r2SCAN gives Mg2NiCu3 (space group R-3m) an electronic density of states near the Fermi level (within about 0.2 eV) of 0.337 states/eV per atom.